1. gold tin bismuth antimonide Au$_3$Sn$_6$BiSb$_2$ (C2/m), uniaxially strained by -1.5% along [001]: HSE06 DOS near E$_F$ (about ±0.4 eV) 0.394 states/eV per atom, total energy per atom referenced to zero strain 0.823 meV atom⁻¹, stress along the uniaxial loading direction (positive for tension) -0.775 GPa
2. Ni-Cu-Pt compound Ni$_3$Cu$_2$Pt (C2/m): r2SCAN DOS near E$_F$ (about ±0.4 eV) 0.931 states/eV per atom, spin polarisation in the vicinity of the Fermi level -62.40 %, ω$_{max}$(Γ) of the simulation cell 269.4 cm^-1, largest atomic spin magnetic moment 0.715 μB, formation energy referenced to the R$\bar{3}$m phases of NiPt and NiCu -7.912 meV atom⁻¹
3. SrNiGe3 (Fmm2): LDA DOS near E$_F$ (about ±0.4 eV) 0.341 states/eV per atom
4. Ti-Au compound TiAu$_3$ (Fmmm): BEEF-vdW DOS near E$_F$ (about ±0.4 eV) 0.822 states/eV per atom
5. W-Ru-Ni compound WRuNi$_2$ (Cmmm): r2SCAN DOS near E$_F$ (about ±0.4 eV) 0.712 states/eV per atom
6. calcium cadmium copper oxide CaCdCu$_4$O$_6$ (Pmm2): PBEsol DOS near E$_F$ (about ±0.4 eV) 0.287 states/eV per atom
7. indium bismuth oxide InBiO$_2$ (C2/m): HSE06 DOS near E$_F$ (about ±0.4 eV) 0.132 states/eV per atom
8. La6Zn4AlGa (I4/mmm): WC DOS near E$_F$ (about ±0.4 eV) 0.932 states/eV per atom